Crystal, Symmetry, System, Functional, Remark, Result
TiCo5Al4, P4/mmm, -, PBEsol, -, cell length a 2.870 Å; lattice constant c 14.04 Å
Cd4Hg2MgZnTe8, P1, -, PET-OMat-S+D3(BJ) (machine-learned potential), -, atomic volume 33.7 Å3/atom
(11-20)-oriented CdHgSeTe surface, R3m, 6.7-Å-thick slab, r2SCAN, -, calculated E_gap 1.21 eV
PtSi, -, "(100)-cut slab, ~8 Å thick", LDA, -, vacuum work function 5.18 eV
Ag4Cu, C2/c, "(001) surface, 9.2 Å film", HSE06, -, "near-Fermi-level density of states (DOS, window half-width ≈ 0.2 eV) 0.269 states/eV per atom"
(10-10)-oriented hexagonal CsVCl3 surface, -, 12.4-Å-thick slab, PET-OMat-S+D3(BJ) (machine-learned potential), not the ground state, surface energy σ 0.19 J/m2
(0 1 0)-oriented Hf2CuGe2 surface, C2/m, 3.8-Å-thick slab, HSE06, -, "near-Fermi-level density of states (DOS, window half-width ≈ 0.2 eV) 0.467 states/eV per atom"
HfV2O6, C2/m, -, TPSSh, -, calculated maximum gap around the Fermi energy 1.779 eV; calculated gap between the highest occupied and lowest unoccupied levels 1.779 eV; largest single-site spin moment (m_max) 0.983 Bohr magnetons
CuInO3, R3m, "(11-20) surface, 6.8 Å film", r2SCAN, doubtful: the reference from which the result counts may be unsound, surface energy σ 1.08 J/m2
Mg6CuGa2, P-62m, "neutral Ga-on-Mg antisite (13-fold site), 27-atom cell", HISS, -, "near-Fermi-level density of states (DOS, window half-width ≈ 0.4 eV) 0.314 states/eV per atom"
Pd3Tl2Se2, R-3m, "substitutional P impurity at the Se site (P_Se), 1-in-8 replacement", r2SCAN, -, substitution energy 0.52 eV
ScTaO4, P2/m, "neutral Ta-on-Sc antisite (Ta_Sc), periodic cell with 24 atoms", r2SCAN+rVV10, -, net spin magnetisation per cell 2 Bohr magnetons; largest single-site spin moment (m_max) 0.365 Bohr magnetons